Zr₃CN₂ (Immm, No. 71) was studied in PBE, where its average distance d_avg from C to the 6 nearest atoms equals 2.307 Å.